{"formula": "H₂O(ads) → OH(ads) + H(ads) on Mo(321) at a Br precoverage of 7.2 nm⁻²", "case": "1.11 nm² cell", "xc": "harmonic transition-state theory on rev-vdW-DF2", "remark": "this method missed its lab check on clean surfaces' barriers", "log10 of the forward rate constant in s⁻¹ (200 °C)": 8.8, "log10 of the forward rate constant in s⁻¹ (300 °C)": 9.4, "log10 of the forward rate constant in s⁻¹ (400 °C)": 9.9, "log10 of the backward rate constant in s⁻¹ (300 °C, per site at unit coverages)": -1.3}
{"formula": "HCOOH* → CHOH* + O* on Ir(111) already carrying 7.8 × 10¹⁴ CO/cm²", "case": "1.03 nm² cell", "xc": "harmonic transition-state theory on RPBE//rev-vdW-DF2", "remark": "the barrier may be too high, as the path starts above the reactants' lowest state; the layer rearranges into a higher form than its reference, and a lower one may exist; the reactant is unbound in this method, so this means little", "log10 of the forward rate constant in s⁻¹ (200 °C)": -5.7, "log10 of the forward rate constant in s⁻¹ (300 °C)": -2.6, "log10 of the forward rate constant in s⁻¹ (400 °C)": -0.4}